First-principles data

r²SCAN run on tetragonal Nb3Cu2 (I4/mmm, No. 139) finished: density ρ = 8.61 g/cm^3, formation energy ΔEcp relative to the most competing phases = 48 meV atom⁻¹, E_coh = 5.38 eV/atom, DOS(EF) = 0.61 per eV per atom
QSGW with the vertex run on Mg2Ge2As3P (C2) finished: bandgap Eg (QSGW + vertex) = 2.02 eV, smallest direct gap in vertex-corrected quasiparticle self-consistent GW = 2.02 eV
r²SCAN run on PaNi4Pt (F-43m) finished: bulk modulus = 210 GPa
r²SCAN run on orthorhombic Ti3Fe (Immm, No. 71) finished: modulus of rigidity = 66 GPa, elastic modulus = 168 GPa
LDA run on orthorhombic LaAg2Bi2 (Cmcm, No. 63), compare: mixture finished: volume V calculated within the local density approximation (LDA) = 24.39 Å3/atom, LDA formation energy = -0.481 eV/atom
r²SCAN run on C12A7 electride (Ca6Al7O16), neutral oxygen vacancy (V_O), O-rich growth conditions finished: energy of formation = 6.34 eV
r2SCAN+rVV10 run on monoclinic ordered GeTe0.75S0.25 (P2/c, No. 13) (remark: with spin-orbit coupling) finished: formation energy ΔEcp relative to the most competing phases = 81 meV atom⁻¹
r2SCAN+D4 run on trigonal BiSb2Te3 (P-3m1, No. 164) finished: density ρ = 6.89 g/cm^3, formation energy ΔEcp relative to the most competing phases = 8 meV atom⁻¹, DOS(EF) = 0.02 per eV per atom